Computed values

the reaction N2H4* → NH2NH* + H* on Mo(110) precovered with 2.3 (EtCp) per nm², 1.75 nm² cell
functional: r2SCAN+rVV10//rev-vdW-DF2
remark: the same calculation in rev-vdW-DF2 missed its lab check on clean surfaces' barriers
activation barrier from the adsorbed reactant: 0.47 eV
reverse activation barrier from the separately adsorbed products: 1.91 eV

amorphous In-Ga oxide (In:Ga = 3:1), In atom (neighbours O at 2.06, 2.16, 2.23 and 2.27 Å; H at 1.87 Å; nearest metal In at 3.13 Å; 1.87 Å from the defect) at an O vacancy with one H 2.3 Å away (charge -1; as H on metal; the missing O was bonded to 3 In; the metals nearest to the vacant site are In at 1.3 Å, In at 2.0 Å, In at 2.5 Å, In at 3.7 Å and In at 3.8 Å)
functional: LAK ΔSCF on r2SCAN geometries
remark: not checked against measurements; a learned potential made the glass; the structure isn't a minimum in HSE06; it may ionize in a larger cell; metals trap two of the electrons, and in HSE06 such forms are almost never as stable as charge +1; without the cell's charged background, about 0.2 eV higher per unit of positive charge
core-level In 3d binding-energy shift (relative to its element's mean in the defect-free film): 0.05 eV

4H-carborundum, vanadium atom occupying a Si lattice site complexed with a Sc atom occupying a Si lattice site, 4H polytype, charge +1, spin 1/2, on the quasi-cubic site of Si and the quasi-cubic site of Si, about C1 symmetry, nucleus: V with 4 C at 1.83 to 1.93 Å, part of the defect, 5.13 Å from the atom with the most spin
functional: DD-PBE0 on HSE06 geometries
remark: transition-metal guests' couplings missed their lab check
isotropic ⁵¹V hyperfine coupling a: 2.22 MHz
axial ⁵¹V hyperfine coupling b (A∥ = a + 2b): -0.29 MHz

N/Au(100) (single adatom)
functional: RPBE
remark: the same calculation in r2SCAN+rVV10 missed its lab check on barriers
hopping diffusion barrier in the easiest direction: 0.272 eV

molybdenum hemicarbide in Pbcn, Rh diffusing by the vacancy mechanism, replacing molybdenum, paired with a molybdenum vacancy, with a < c < b
functional: RPBE on r2SCAN geometries
remark: not checked against measurements; activation energies built on it missed their lab check
migration barrier (along [001]): 2.75 eV
upper bound on the migration barrier (within the (010) plane): 2.81 eV
upper bound on the migration barrier (in all three dimensions): 2.96 eV

wurtzite gallium mononitride in P6_3mc, Mn_Ga–In_Ga complex, charge +1, spin 3/2, about C1 symmetry, nucleus: Ga with 4 N at 1.93 to 1.99 Å, 3.21 Å from the atom with the most spin
functional: r2SCAN on HSE06 geometries
remark: the isotropic part lacks core polarization; in a test radical the isotropic part was over 25% off the all-electron value
isotropic ⁶⁹Ga hyperfine coupling a: 28.0 MHz
axial ⁶⁹Ga hyperfine coupling b (A∥ = a + 2b): 2.15 MHz

SiO2(101) (α-cristobalite, 4.9 single silanols/nm²), band of the rock of CH2 bonded to two C (the lower in wavenumber of 2 such; one mode per cell) at the reacting site after the step Ru(chd)(CO)3 → Ru(chd)(CO)2* + CO (chd = 1,3-cyclohexadiene), supercell cross-section 1.6 nm²
functional: r2SCAN+rVV10
remark: the product may have lower forms
share of the named motion in the band: 79 %

sphalerite-type ZnS(110) with one H2S for each top-layer Zn, one third of them dissociated into SH and H, surface S atom (bonded to H and Zn; accepting an H bond from O, donating an H bond to S; 0.1 Å above the adsorbate-free surface's top heavy atom) beside reacted O3 (split into HO2 (with H from the slab, on S) and HOS (with SH from the slab, on Zn)), areal coverage of 0.82 per square nanometer
functional: r2SCAN on r2SCAN+rVV10 geometries
remark: the surface is metastable, as it has a lower form; other products may be lower
Bader charge of S (ground state): -0.51 e
Bader charge of S (with the core hole, counting its charge): -0.32 e

Al3Hf in I4/mmm, v_Al–N_i complex, vacancy on the 4d Al site, in a hole beside the vacant site, D022 structure
functional: DFT (r2SCAN)
remark: not checked against measurements
formation energy relative to that of N's most stable site (extreme Al-rich limit, where a native defect costs no energy): 2.01 eV
formation energy relative to that of N's most stable site (extreme Hf-rich limit, where a native defect costs no energy): 1.20 eV
formation energy relative to that of N's most stable site (chemical potentials midway between their two extremes): 1.61 eV

single tin adatom on the clean (100) surface of silicon with a p(2×2) buckled-dimer reconstruction
functional: transition-state theory on HSE06//r2SCAN+rVV10 with r2SCAN+rVV10's prefactor
remark: the same calculation in r2SCAN+rVV10 missed its lab check on barriers; probably depends on the cell's size; assumes that the spin changes freely along the path
rate per path of hopping in the second easiest direction (25 °C): 15000 s⁻¹
rate per path of hopping in the second easiest direction (100 °C): 750000 s⁻¹
rate per path of hopping in the second easiest direction (250 °C): 6.5e+07 s⁻¹
rate per path of hopping in the second easiest direction (400 °C): 7.6e+08 s⁻¹

bare Ag(111), band of the antisymmetric N-C stretch of CH3 bonded to N (mixed with the rock of CH3 bonded to N; one mode per cell) at the reacting site after the step SiMe3(NMe2) → SiMe3* + NMe2*, 1.2 nm² cell
functional: DFT-PBEsol
remark: such values missed their lab check in r2SCAN+rVV10; the product may have lower forms
harmonic wavenumber: 1142 cm-1

Ruddlesden-Popper Sr5Hf4O13, stress-free
functional: HSE06 on r2SCAN+rVV10 geometries
remark: not checked against measurements
energy relative to 4 perovskite SrHfO3 + 1 rock-salt SrO: 43.6 meV per formula unit

equilibrium [Pt(H2O)4]²⁺ + C10H12N2O8⁴⁻ ⇌ [Pt(C10H12N2O8)]²⁻ + 4 H2O in aqueous solution, ligand, in any protonation state: ethylenediaminetetraacetate
functional: ωB97M-V/C-PCM//B3LYP-D4 with no outer waters
remark: the same calculation in ωB97M-V/SMD missed its lab check
log10 of the binding constant at 25 °C: 74.8

CuInP2S6-type monolayer of CuYP2S6, in a form with the mobile ion in the middle plane, moved towards the phosphorus, on the polar form's lattice
functional: DFT (r2SCAN)
remark: not checked against measurements
energy relative to the polar form: 179.75 meV per 10-atom cell

ruthenium monoaluminide in Pm-3m, Y diffusing by the vacancy mechanism, Al-site substitutional–vacancy pair, vacancy also on the Al site
functional: RPBE on r2SCAN geometries
remark: the same calculation in r2SCAN missed its lab check; a structure wasn't relaxed in its final electronic state; an upper bound; the vacancy wasn't relaxed in its final electronic state
activation energy of diffusion at a fixed vacancy concentration: 2.68 eV

α-In2Se3-type monolayer of AlInS3 (S-Al-S-In-S from the bottom), polar form = fourfold metal below, reversed form = fourfold metal above, evaluated at the polar form's lattice
functional: HSE06 on r2SCAN+rVV10 geometries
remark: not checked against measurements
calculated band gap: 2.63 eV